crystal & symmetry & system & theory & remark & emission FWHM at 300 K for hole capture in charge state +3 [eV] \\
\hline
ferroelectric LiNbO3 & R3c & interstitial Ti & DFT-HSE06 & a lower state may be missing; the guest may have taken a host atom's site; this method missed its lab check on levels & 0.74 \\